Simulation summary

Co1 Fe1 Ni2 (space group #123) by MEAM (force field) (remark: without LO-TO splitting) → highest Γ-point phonon frequency 300 cm^-1
ordered Ca$_3$In$_{0.5}$Ga$_{0.5}$O (space group #225) by optB88-vdW (remark: doubtful: the cell and its end members may not have kept one structure) → energy relative to the composition-weighted average of Ca$_3$InO and Ca$_3$GaO in their Pm-3m forms 2.036 meV per atom
VZn3 (space group P63/mmc) by AM05 → computed bandgap 0.00 eV
Al2 Pd1 Pt1 (space group #225) by vdW-DF-cx → electronic density of states near the Fermi level (within about 0.2 eV) 0.322 states/eV per atom, ⟨v$_F$⟩ 9.964 10⁵ m/s
Ag2 Ca1 Se4 (space group #88) by r2SCAN+SOC (remark: doubtful: the average over energy may be far from the value at the Fermi level itself, and can even change the other way) → electronic density of states near the Fermi level (within about 0.4 eV) 0.286 states/eV per atom
Pt2 Sc1 Zn3 (space group #191), +0.5% biaxial strain in the (0001) plane by DFT-r2SCAN (remark: without LO-TO splitting) → highest Γ-point phonon frequency 285 cm^-1
Ca6 Ge1 O8 (space group #225) by DFT-r2SCAN → effective mass of electrons 0.42 m_0
Al5 Ta1 Ti4 (space group #123) by DFT-PBEsol → volume 15.9 Å3/atom
Ga2 Mg1 O6 Sn1 (space group #146) by DFT-PBEsol → static k value 13.4
Ge2 Mo1 Ni2 Pd1 (space group #99) by DFT-r2SCAN → a 3.607 Å, lattice constant c 6.245 Å, crystallographic density D$_x$ 9.503 g/cc, average distance from each atom to its closest neighbor 2.424 Å, min. Pd–1NN distance 2.481 Å, distance from palladium to the furthest atom in its first coordination sphere 3.178 Å
Ag2ZnGeTe2Se2 (space group P1) by PET-MAD-S 1.6 (machine-learned potential) → formation energy from the elements -0.31 eV/atom
Ba2La2Ag2SeS5 (space group Cm) by DFT-HSE06 → computed bandgap 2.15 eV